* (001) facet of CuCl2, reaction CuI2* → Cu vacancy + CuI2(g) at a top Cu atom (originally bonded to 4 Cl), 1.67 nm² supercell: HSE06-D3(BJ)//r²SCAN+rVV10 (remark: not checked against measurements; a lower magnetic state may exist; its electronic state is in doubt) energy required for desorption of the etch product 3.45 eV
* fluorinated (0001)-oriented alpha-phase Al2O3, fluorine areal density 10.2×10¹⁴ cm⁻², reaction AlBr* + 2 F* → Al vacancy + AlF2Br(g) at a top Al atom (originally bonded to 3 F and 3 O), rebuilt surface structure, A_cell = 1.37 nm²: ωB97M-V//r²SCAN+rVV10 (remark: not checked against measurements; the starting site has a lower form; the surface has many rebuilt forms, and lower ones may exist) energy required for desorption of the etch product 4.55 eV